Computed values

Calculations on the vacancy–hydrogen complex (v_Al–H_i) in theta-Al2O3 (charge -1, Cs symmetry, atom: the defect's H, with 1 O as neighbours) with r2SCAN meta-GGA yield a H···O distance to the nearest acceptor that the O–H bond points toward of 2.13 angstrom, a R(O···O) to the nearest acceptor faced by the O–H group of 2.93 angstrom and a θ(O-H...O) to the closest acceptor in front of the O-H bond of 138 deg.
With r2SCAN meta-GGA, we obtain for the yttrium–hydrogen complex (Y_Zr–H_i) in zircon-type ZrSiO4 (charge 0, C1 symmetry, atom: the defect's H, with 1 O as neighbours) (remark: the structure may be metastable in r2SCAN) a H···O distance to the nearest acceptor that the O–H bond points toward of 1.88 angstrom, a R(O···O) to the nearest acceptor faced by the O–H group of 2.86 angstrom and a θ(O-H...O) to the closest acceptor in front of the O-H bond of 167 deg.
Calculations on the nitrogen–hydrogen complex (N_O–H_i) in rhombohedral LaAlO3 (R-3c) (charge 0, C1 symmetry, atom: the defect's H, with 1 N and 2 La as neighbours) with r2SCAN meta-GGA yield a H···O distance to the nearest acceptor that the N–H bond points toward of 2.02 angstrom, a R(N···O) to the nearest acceptor faced by the N–H group of 2.72 angstrom and a θ(N-H...O) to the closest acceptor in front of the N-H bond of 125 deg.